First-principles data

Within DFT (r2SCAN), MgCu$_7$Y$_8$O$_{20}$ in P1, #1 is found to have a hole mass (at 7° from the normal to the ac plane) of 10 m_e, a hole mass (at 6° from a) of 12 m_e and a hole mass (at 3° from the normal to the ab plane) of 22 m_e.
C$_6$H$_8$CdClO$_3$P in C2/c, #15 was studied in r2SCAN+rVV10, where its hole mass (along b) equals 3.6 m_e and its hole mass (at 2° from c) equals 24 m_e.
Within r2SCAN+rVV10, C$_{11}$H$_9$BrO$_4$ in P2$_1$, #4 is found to have a hole mass (along a) of 2.9 m_e and a hole mass (along b) of 18 m_e.
NbKS$_3$ in P2$_1$/m, #11 was studied in r2SCAN+rVV10, where its hole mass (along b) equals 0.41 m_e, its hole mass (at 6° from a) equals 1.1 m_e and its hole mass (at 6° from the normal to the ab plane) equals 3.0 m_e.
Within DFT (r2SCAN), RbPtS$_2$O$_8$ in P$\bar{1}$, #2 is found to have a hole mass (at 9° from a) of 2.1 m_e and a hole mass (at 15° from the normal to the ac plane) of 8.1 m_e.
AuLiI$_4$ in P2$_1$/c, #14 was studied in r2SCAN+rVV10, where its hole mass (at 16° from the normal to the ab plane) equals 1.2 m_e, its hole mass (along b) equals 1.7 m_e and its hole mass (at 16° from a) equals 5.3 m_e.
C26H40O2 in P-1 was studied in r2SCAN+rVV10, where its hole mass (along a) equals 2.2 m_e, its hole mass (along [01−1]) equals 10 m_e and its hole mass (at 2° from [011]) equals 30 m_e.
beta-krypton difluoride was studied in r2SCAN+rVV10, where its hole mass (in the ab plane) equals 3.4 m_e and its hole mass (along c) equals 1.3 m_e.
Within DFT (r2SCAN), PbCd(SeO4)2 in R-3 is found to have a hole mass (in the ab plane) of 5.3 m_e and a hole mass (along c) of 6.3 m_e.
Within r2SCAN+rVV10, IrAuF$_6$ in P$\bar{1}$, #2 is found to have a hole mass (at 2° from [1−11]) of 1.5 m_e, a hole mass (at 13° from [11−1]) of 8.5 m_e and a hole mass (at 19° from [1−1−1]) of 19 m_e.
RaSn3Br8 in R-3m was studied in r2SCAN+rVV10, where its hole mass (in the ab plane) equals 1.5 m_e and its hole mass (along c) equals 1.7 m_e.
RuCa$_2$Na$_3$O$_6$ in C2/m, #12 was studied in DFT (r2SCAN), where its hole mass (at 10° from a) equals 3.0 m_e, its hole mass (at 10° from the normal to the ab plane) equals 8.8 m_e and its hole mass (along b) equals 26 m_e.
Within DFT (r2SCAN), orthorhombic copper(II) tantalate in Pmmm, #47 is found to have a hole mass (along a) of 1.9 m_e, a hole mass (along c) of 3.6 m_e and a hole mass (along b) of 7.0 m_e.
Ta$_3$LaO$_9$ in P2$_1$/m, #11 was studied in DFT (r2SCAN), where its hole mass (along b) equals 3.3 m_e, its hole mass (at 29° from the normal to the ab plane) equals 3.7 m_e and its hole mass (at 29° from a) equals 27 m_e.
Within r2SCAN+rVV10, Ga$_4$MnZnSe$_8$ in P$\bar{4}$, #81 is found to have a hole mass (in the ab plane) of 1.9 m_e and a hole mass (along c) of 2.0 m_e.
Within r2SCAN+rVV10, Ga$_4$BaTe$_7$ in Pmn2$_1$, #31 is found to have a hole mass (along b) of 0.31 m_e, a hole mass (along a) of 2.6 m_e and a hole mass (along c) of 3.1 m_e.
Within r2SCAN+rVV10, CeBa$_2$NaS$_4$ in P2/m, #10 is found to have a hole mass (along b) of 39 m_e.
Within r2SCAN+rVV10, C$_{13}$H$_{16}$O$_2$ in P2$_1$, #4 is found to have a hole mass (at 2° from c) of 4.0 m_e, a hole mass (along b) of 5.1 m_e and a hole mass (at 2° from the normal to the bc plane) of 38 m_e.
Within r2SCAN+rVV10, BaP in Pbca, #61 is found to have a hole mass (along b) of 0.55 m_e, a hole mass (along a) of 1.6 m_e and a hole mass (along c) of 2.7 m_e.
NaTl2USe4 in P2/m was studied in r2SCAN+rVV10, where its hole mass (at 3° from the normal to the ab plane) equals 0.51 m_e, its hole mass (along b) equals 2.1 m_e and its hole mass (at 3° from a) equals 4.4 m_e.
Within DFT (r2SCAN), CdCu$_2$SiSe$_2$S$_2$ in C2, #5 is found to have a hole mass (at 17° from the normal to the ab plane) of 0.71 m_e, a hole mass (along b) of 0.94 m_e and a hole mass (at 17° from a) of 1.8 m_e.
Within r2SCAN+U, Bi2FeGaO6 in Cm is found to have a hole mass (normal to the ab plane) of 0.78 m_e, a hole mass (along b) of 1.3 m_e and a hole mass (along a) of 4.1 m_e.
CeLiKBr$_6$ in P$\bar{3}$1c, #163 was studied in r2SCAN+rVV10, where its hole mass (in the ab plane) equals 12 m_e and its hole mass (along c) equals 8.0 m_e.
Fr$_2$SbCl$_5$ in I4mm, #107 was studied in r2SCAN+rVV10, where its hole mass (in the ab plane) equals 1.9 m_e.